NaHg2 (P6/mmm, hexagonal) / r2SCAN / minimum eigenvalue of the electron-phonon resistivity tensor ρe-ph at 300 K 19.74 uOhm cm / electrical resistivity anisotropy ratio (max/min) 1.25 / phonon-limited resistivity at 77 K from the Ziman formula (r2SCAN) 5.62 uOhm cm / temperature coefficient of the phonon-limited resistivity at 300 K in r2SCAN 0.34 % per K / Drude mean free time of electrons at 300 K from the r2SCAN functional 5.1 fs / plasma energy ħω_p (r2SCAN) 6.49 eV